First-principles data

| Crystal | Space group | Case | Theory | Remark | Result |
|---|---|---|---|---|---|
| orthorhombic Ba3Ni2RuIr3As6 | F222, orthorhombic | - | r2SCAN meta-GGA | - | volume per atom 21.1 Å³ per atom |
| rhombohedral SrMnF6 | R-3m, rhombohedral | S atom occupying a F lattice site, site fraction 1/24 | r²SCAN+rVV10 | doubtful: the run may have ended in a false, metastable or unconverged electronic or spin state | substitutional energy 5.37 eV |
| cubic Cs2NaCrF6 | Fm-3m, cubic | - | r²SCAN+rVV10 | - | largest local spin magnetic moment μ_spin 2.555 Bohr magnetons |
| tetragonal SrZn11 | I4_1/amd, tetragonal | Cd atom occupying a Zn lattice site (site 1 of 3), site fraction 1/22 | r2SCAN meta-GGA | - | density of states within about 0.4 eV of the Fermi energy 0.183 states/eV per atom |
| monoclinic Gd2GeO5 | P2_1/c, monoclinic | - | PBEsol+U | - | largest local spin magnetic moment μ_spin 6.850 Bohr magnetons |
| tetragonal CaFeNiSi2 | I-4m2, tetragonal | - | DFT (PBEsol) | - | density of states within about 0.4 eV of the Fermi energy 0.587 states/eV per atom |
| InB3P2As2 | Amm2 | neutral P-on-As antisite, 72-atom cell | DFT (PBEsol) | - | density of states within about 0.4 eV of the Fermi energy 0.076 states/eV per atom |
| monoclinic HfZrS2Se2 | C2/m, monoclinic | 2D form, 1-layer | HSE03 | - | CBM effective mass 0.47 mₑ |
| ScPdGa | Pnma | - | SOGGA | doubtful: it includes the strain energy of another functional's geometry | E_f -0.87 eV atom⁻¹ |
| L10 manganese aluminum | - | - | HSE06 hybrid DFT | - | calculated bandgap 0.00 eV |
| V8Pt | I4/mmm | - | DFT (PBEsol) | - | stiffness matrix element C33 297.2 GPa; stiffness matrix element C44 59.77 GPa; ν (Hill average) 0.352; isotropic aggregate VP 6.042 km s⁻¹; vt (polycrystal) 2.885 km s⁻¹; Debye characteristic temperature from elastic data 409.8 K |
| monoclinic yttrium oxyorthogermanate | C2/c, monoclinic | C atom occupying an O lattice site (site 5 of 5), site fraction 1/20 | HSE06 hybrid DFT | - | substitutional energy 8.38 eV |